We ran r2SCAN meta-GGA on ordered Cs0.75Li0.25Si (space group P63mc, #186) and found that its volume is 39.2 Å³/atom. We ran r²SCAN+U on rubidium chromate (space group Pnma, #62) and found that its bulk modulus is 28 GPa. We ran PET-MAD on the (001) facet of europium cobalt phosphide EuCo5P3 (space group Cmcm, #63) and found that its adsorption energy of whole N2 by a learned potential, which relaxed the structures is -1.07 eV. We ran vdW-DF-cx on the (0001) facet of zirconium ditelluride (space group P-3m1, #164) and found that its surface energy is 0.23 J/m2. We ran RPBE on the (0001) facet of WPt3Ta3Se6S8 (space group P-3, #147) and found that its adsorption energy of C by RPBE is 4.64 eV, its adsorption energy of CH3 by RPBE is 0.84 eV and its adsorption energy of C less that of CH3 by RPBE is 3.80 eV. When ordered Ga0.8Al0.2N (space group I-4, #82) is calculated with r²SCAN+rVV10, the density is 5.62 g/cm³, the energy above competing phases is 10 meV/atom and the cohesive energy is 4.88 eV/atom. We ran r²SCAN+rVV10 on a neutral copper monovacancy in rubidium copper vanadium telluride Rb2CuVTe4 (space group Fddd, #70) (Cu-rich) and found that its defect formation energy is 1.17 eV. When Al2Sc2La2SrSiO12 (space group I41/acd, #142) is calculated with HSE06 hybrid DFT, the volume is 12.7 Å³/atom.